decomposition CH2C* → CHC* + H* over Si-terminated PtSi(011), indexed with b < a < c / harmonic transition-state theory on RPBE//rev-vdW-DF2 (remark: the surface itself rearranges) / log10 of the forward rate constant in s⁻¹ (200 °C) 5.5 / log10 of the forward rate constant in s⁻¹ (300 °C) 6.9 / log10 of the forward rate constant in s⁻¹ (400 °C) 7.8
sinoite (disilicon dinitride oxide), defect pair of interstitial H and substitutional P on the Si site, charge -1, spin 1/2, about C1 symmetry, nucleus: P with 1 O at 1.63 Å and 1 N at 1.76 Å, part of the defect and with the most spin / PBEsol on HSE06 geometries (remark: this charge is never the stable one) / net spin on the atom (in its Voronoi cell) 0.634 electrons
amorphous mixed oxide of indium, gallium and zinc in the atomic proportions 2:1:1, H atom (neighbours Zn at 1.66 Å (which has 4 O), In at 1.84 Å (4 O); nearest O at 2.61 and 2.73 Å) at an O vacancy holding two H (charge 0; as two H on metals; the missing O was bonded to 1 In, 1 Ga and 2 Zn; nearest metals In at 1.9 Å, Ga at 2.0 Å, Zn at 2.1 Å, Zn at 2.2 Å and Zn at 3.6 Å) / HSE06 on r2SCAN geometries (remark: such values missed their lab check, which had only other elements; a learned potential made the glass) / quadrupole coupling C_Q of ²H 0.092 MHz / field-gradient asymmetry η 0.00
gas-phase reaction (CH3)3CNH2 → CH3C(CH2)CH3 + NH3 / PBE0-D3(BJ) (remark: not checked against measurements) / reaction enthalpy at 298 K 66.5 kJ/mol / reaction entropy at 298 K and 1 bar 158 J/(mol K)